Crystal & Symmetry & Theory & Absorption threshold for vertical transitions at α = 1 μm⁻¹ [eV] & Calculated absorption threshold measured from the band-gap energy [eV] & Absorption threshold for vertical transitions at α = 10 μm⁻¹ [eV] & α$_{dir}$(589 nm) [per μm] & Photovoltaic efficiency limit of a 0.5 μm film from direct optical transitions [%] \\
\hline
CsYMnS$_3$ & Cmcm, orthorhombic & r2SCAN+rVV10 shifted to the HSE06 gap & 3.34 & 0.20 & 3.84 & 0.00 & 2.0 \\
Sr$_2$CaMoO$_6$ & P2$_1$/c, monoclinic & r2SCAN shifted to the HSE06 gap & 4.04 & 0.25 & 4.21 & 0.00 & 0.0 \\